Simulation summary

Q: What does r2SCAN+rVV10 give for AgBiCdSe₃ (C2/m)?
A: The theoretical energy gap is 0.46 eV.

Task: estimate the an optimally tuned hybrid with spin-orbit coupling result for CsSbAsF₇ (P1).
Answer: theoretical energy gap 8.15 eV

Q: What does r²SCAN give for CsCu₂Se₂ (Pmm2)?
A: The theoretical energy gap is 0.00 eV.

Q: What does r2SCAN+D4 give for ordered WSe₁.₅S₀.₅ (P6̄m2)?
A: The theoretical energy gap is 0.82 eV.